{"compound": "dissociation of Mo(NH2)I3* into MoI3* and NH2* on Mo/N-terminated β-Mo2N(001)", "method": "harmonic transition-state theory on rev-vdW-DF2", "remark": "this method missed its lab check on barriers; the program warned about an electronic state; close to its periodic image, so may depend on the cell's size; further bonds break past the saddle", "log10 of the forward rate constant in s⁻¹ (200 °C)": 0.5, "log10 of the forward rate constant in s⁻¹ (300 °C)": 2.7, "log10 of the forward rate constant in s⁻¹ (400 °C)": 4.3}
{"compound": "conversion of adsorbed NH3 and adsorbed bromine into adsorbed NH2 and adsorbed HBr on Mo(321)", "method": "harmonic transition-state theory on RPBE//rev-vdW-DF2", "remark": "only an estimate, as no saddle converged", "log10 of the forward rate constant in s⁻¹ (200 °C, per site at unit coverages)": -2.7, "log10 of the forward rate constant in s⁻¹ (300 °C, per site at unit coverages)": 0.0, "log10 of the forward rate constant in s⁻¹ (400 °C, per site at unit coverages)": 1.9, "log10 of the backward rate constant in s⁻¹ (300 °C, per site at unit coverages)": 12.7}
{"compound": "the reaction N2H4* → NH2NH* + H* on Ru(0001) precovered with 1.9 (Cp) per nm²", "system": "1.59 nm² cell", "method": "harmonic transition-state theory on optB88-vdW//rev-vdW-DF2", "remark": "the same calculation in rev-vdW-DF2 missed its lab check on clean surfaces' barriers", "log10 of the forward rate constant in s⁻¹ (200 °C)": 6.7, "log10 of the forward rate constant in s⁻¹ (300 °C)": 7.9, "log10 of the forward rate constant in s⁻¹ (400 °C)": 8.8, "log10 of the backward rate constant in s⁻¹ (300 °C, per site at unit coverages)": 0.4}
{"compound": "reaction Ti(CH3)2Cp2* → Ti(cyclo[CCHCHCHCH])(CH3)2(Cp)* + H* on Si-terminated TiSi(210) (axes b < c < a)", "method": "harmonic transition-state theory on r²SCAN+rVV10//rev-vdW-DF2", "remark": "the same calculation in rev-vdW-DF2 missed its lab check on barriers", "log10 of the forward rate constant in s⁻¹ (200 °C)": 0.9, "log10 of the forward rate constant in s⁻¹ (300 °C)": 3.0, "log10 of the forward rate constant in s⁻¹ (400 °C)": 4.4, "log10 of the backward rate constant in s⁻¹ (300 °C, per site at unit coverages)": -1.7, "log10 of the reaction probability per collision from the gas (300 °C)": -5.3}
{"compound": "formation of CHC* and adsorbed atomic carbon from CCHC* on rhodium (111) precovered with O at an areal density of 13.9 at./nm²", "system": "supercell area of 1.01 nm²", "method": "harmonic transition-state theory on RPBE//rev-vdW-DF2", "remark": "the surface itself rearranges; the layer rearranges into a higher form than its reference, and a lower one may exist; an adsorbed state may be short-lived; the saddle has no imaginary mode on a rigid slab; the barrier may be too low, as DFT didn't follow the whole path", "log10 of the forward rate constant in s⁻¹ (200 °C)": -6.5, "log10 of the forward rate constant in s⁻¹ (300 °C)": -2.9, "log10 of the forward rate constant in s⁻¹ (400 °C)": -0.4}
{"compound": "CHNH* fragmentation step giving CH* + NH* on an W(110) slab", "method": "harmonic transition-state theory on optB88-vdW//rev-vdW-DF2", "remark": "the same calculation in rev-vdW-DF2 missed its lab check on barriers", "log10 of the forward rate constant in s⁻¹ (200 °C)": 8.5, "log10 of the forward rate constant in s⁻¹ (300 °C)": 9.3, "log10 of the forward rate constant in s⁻¹ (400 °C)": 9.8, "log10 of the backward rate constant in s⁻¹ (300 °C, per site at unit coverages)": -3.6}
{"compound": "C2H4_ads → CH2CH_ads + H_ads on silicon-terminated NbSi2(10-12)", "method": "harmonic transition-state theory on rev-vdW-DF2", "remark": "this method missed its lab check on barriers", "log10 of the forward rate constant in s⁻¹ (200 °C)": 5.5, "log10 of the forward rate constant in s⁻¹ (300 °C)": 6.9, "log10 of the forward rate constant in s⁻¹ (400 °C)": 7.9, "log10 of the backward rate constant in s⁻¹ (300 °C, per site at unit coverages)": 4.3, "log10 of the reaction probability per collision from the gas (300 °C)": -0.6}
{"compound": "the reaction CHCHCHCHC(C)O* + O* → CCHCHCHC(C)O* + OH* on Ir(211)", "method": "harmonic transition-state theory on RPBE//rev-vdW-DF2", "remark": "a much lower path may exist", "log10 of the forward rate constant in s⁻¹ (200 °C, per site at unit coverages)": -6.6, "log10 of the forward rate constant in s⁻¹ (300 °C, per site at unit coverages)": -3.2, "log10 of the forward rate constant in s⁻¹ (400 °C, per site at unit coverages)": -0.8, "log10 of the backward rate constant in s⁻¹ (300 °C, per site at unit coverages)": -0.8}
{"compound": "reaction Al(CH3)2(Cp)* → Al(CH3)(Cp)* + CH3* on Al-terminated γ-TiAl(110)", "method": "harmonic transition-state theory on rev-vdW-DF2", "remark": "this method missed its lab check on barriers; the saddle has no imaginary mode on a rigid slab", "log10 of the forward rate constant in s⁻¹ (200 °C)": 12.4, "log10 of the forward rate constant in s⁻¹ (300 °C)": 12.5, "log10 of the forward rate constant in s⁻¹ (400 °C)": 12.5, "log10 of the backward rate constant in s⁻¹ (300 °C, per site at unit coverages)": 10.5, "log10 of the reaction probability per collision from the gas (300 °C)": 0.0}
{"compound": "decomposition of adsorbed Al(CH3CH(CH2)CH3)(acac) to adsorbed Al(acac) and CH3CH(CH2)CH3 fragments on NiAl(110) with Al/Ni termination", "system": "acac: acetylacetonate", "method": "harmonic transition-state theory on RPBE//rev-vdW-DF2", "log10 of the forward rate constant in s⁻¹ (200 °C)": 5.5, "log10 of the forward rate constant in s⁻¹ (300 °C)": 6.7, "log10 of the forward rate constant in s⁻¹ (400 °C)": 7.7, "log10 of the backward rate constant in s⁻¹ (300 °C, per site at unit coverages)": 11.2}
{"compound": "CH3C(CH)NC(CH3)(O)NC(CH2)CH2* fragmentation step giving CH3C(CH)NC(CH3)O* + CH2C(CH2)N* on an Cu(111) slab", "method": "harmonic transition-state theory on optB88-vdW//rev-vdW-DF2", "remark": "the same calculation in rev-vdW-DF2 missed its lab check on barriers", "log10 of the forward rate constant in s⁻¹ (200 °C)": 10.0, "log10 of the forward rate constant in s⁻¹ (300 °C)": 10.6, "log10 of the forward rate constant in s⁻¹ (400 °C)": 11.0, "log10 of the backward rate constant in s⁻¹ (300 °C, per site at unit coverages)": 5.8}
{"compound": "the reaction SiIOH* → SiOH* + I* on Si-terminated hexagonal MoSi2(10-11)", "method": "harmonic transition-state theory on optB88-vdW//rev-vdW-DF2", "remark": "the same calculation in rev-vdW-DF2 missed its lab check on barriers; the saddle has no imaginary mode on a rigid slab; the barrier may be too low, as DFT didn't follow the whole path", "log10 of the forward rate constant in s⁻¹ (200 °C)": 10.0, "log10 of the forward rate constant in s⁻¹ (300 °C)": 10.7, "log10 of the forward rate constant in s⁻¹ (400 °C)": 11.1}
{"compound": "loss of one H atom from adsorbed Ti(NH)F3 to the N/Ti-terminated TiN(100) surface, leaving TiNF3* and H*", "method": "harmonic transition-state theory on rev-vdW-DF2", "remark": "this method missed its lab check on barriers", "log10 of the forward rate constant in s⁻¹ (200 °C)": -1.8, "log10 of the forward rate constant in s⁻¹ (300 °C)": 0.7, "log10 of the forward rate constant in s⁻¹ (400 °C)": 2.5, "log10 of the backward rate constant in s⁻¹ (300 °C, per site at unit coverages)": 8.4}
{"compound": "MoBr4_ads → MoBr3_ads + Br_ads on silicon-terminated Mo3Si(110)", "method": "harmonic transition-state theory on rev-vdW-DF2", "remark": "this method missed its lab check on barriers; it probably has a faster way to split", "log10 of the forward rate constant in s⁻¹ (200 °C)": 11.0, "log10 of the forward rate constant in s⁻¹ (300 °C)": 11.3, "log10 of the forward rate constant in s⁻¹ (400 °C)": 11.6, "log10 of the backward rate constant in s⁻¹ (300 °C, per site at unit coverages)": 5.5, "log10 of the reaction probability per collision from the gas (300 °C)": 0.0}
{"compound": "reaction Ta(N(CH3)2)5(NH2)* → Ta(N(CH3)2)5* + NH2* on N-terminated ε-TaN(10-11)", "method": "harmonic transition-state theory on rev-vdW-DF2", "remark": "this method missed its lab check on barriers", "log10 of the forward rate constant in s⁻¹ (200 °C)": 4.4, "log10 of the forward rate constant in s⁻¹ (300 °C)": 5.8, "log10 of the forward rate constant in s⁻¹ (400 °C)": 6.8, "log10 of the backward rate constant in s⁻¹ (300 °C, per site at unit coverages)": -6.1}
{"compound": "loss of one H atom from adsorbed CH3C(CH)CH2 to the Al/Sc-terminated Al3Sc(111) surface, leaving CH3C(CH)CH* and H*", "method": "harmonic transition-state theory on rev-vdW-DF2", "remark": "this method missed its lab check on barriers", "log10 of the forward rate constant in s⁻¹ (200 °C)": 9.4, "log10 of the forward rate constant in s⁻¹ (300 °C)": 10.1, "log10 of the forward rate constant in s⁻¹ (400 °C)": 10.5, "log10 of the backward rate constant in s⁻¹ (300 °C, per site at unit coverages)": 5.1}
{"compound": "SiH3Br_ads → SiH2Br_ads + H_ads on silicon-terminated TaSi2(10-12)", "method": "harmonic transition-state theory on optB88-vdW//rev-vdW-DF2", "remark": "the same calculation in rev-vdW-DF2 missed its lab check on barriers; it probably has a faster way to split", "log10 of the forward rate constant in s⁻¹ (200 °C)": 5.8, "log10 of the forward rate constant in s⁻¹ (300 °C)": 6.8, "log10 of the forward rate constant in s⁻¹ (400 °C)": 7.5, "log10 of the backward rate constant in s⁻¹ (300 °C, per site at unit coverages)": 1.2, "log10 of the reaction probability per collision from the gas (300 °C)": -5.1}
{"compound": "elementary step RuO3(OH)* → RuO3* + OH* on the Ru/Si-terminated (110) surface of RuSi in the CsCl structure type", "method": "harmonic transition-state theory on rev-vdW-DF2", "remark": "this method missed its lab check on barriers; the surface itself rearranges; only an estimate, as no saddle converged; a reactant or product has no intact minimum", "log10 of the forward rate constant in s⁻¹ (200 °C)": 6.5, "log10 of the forward rate constant in s⁻¹ (300 °C)": 7.7, "log10 of the forward rate constant in s⁻¹ (400 °C)": 8.5}
{"compound": "dissociation of adsorbed Si3H8 into SiH3SiH2SiH2* and H* on Si-terminated C54 TiSi2(111)", "method": "harmonic transition-state theory on rev-vdW-DF2", "remark": "this method missed its lab check on barriers; it probably has a faster way to split", "log10 of the forward rate constant in s⁻¹ (200 °C)": 11.2, "log10 of the forward rate constant in s⁻¹ (300 °C)": 11.5, "log10 of the forward rate constant in s⁻¹ (400 °C)": 11.7, "log10 of the backward rate constant in s⁻¹ (300 °C, per site at unit coverages)": 8.3, "log10 of the reaction probability per collision from the gas (300 °C)": -0.2}
{"compound": "reaction H2O* + O* → 2 OH* on Ni/Si-terminated NiSi(010) (axes b < a < c)", "method": "harmonic transition-state theory on rev-vdW-DF2", "remark": "this method missed its lab check on barriers", "log10 of the forward rate constant in s⁻¹ (200 °C, per site at unit coverages)": 11.6, "log10 of the forward rate constant in s⁻¹ (300 °C, per site at unit coverages)": 11.7, "log10 of the forward rate constant in s⁻¹ (400 °C, per site at unit coverages)": 11.8, "log10 of the backward rate constant in s⁻¹ (300 °C, per site at unit coverages)": 6.1}